rev-vdW-DF2//r2SCAN+rVV10 gives the reaction O-AlMe2* + MeOH → O-AlMe(OMe)* + CH4 (co-reactant's ligand exchange; following O-H* + AlMe3 → O-AlMe2* + CH4; the grafted Al is bonded to one O and one OH of the surface) on α-cristobalite SiO2(101) with 4.9 single silanols per nm² (1.63 nm² cell) (remark: not checked against measurements) an energy of adsorption of the unreacted species (exothermic taken as negative) of -0.98 eV, an energy of reaction ΔEr (reactants and products both separated) of -1.05 eV, a final-state energy with the by-product desorbed, referenced to the isolated reactants (best site found) of -1.90 eV, a relative energy of the adsorbed product state before desorption (separated reactants = 0) of -1.29 eV and an energy of desorption of the volatile reaction product of 0.23 eV.